{"compound": "FeSb2 (iron diantimonide)", "space_group": "No. 140", "method": "DFT-PBEsol", "remark": "not the ground state", "magnetic moment [μB/atom]": 0.57}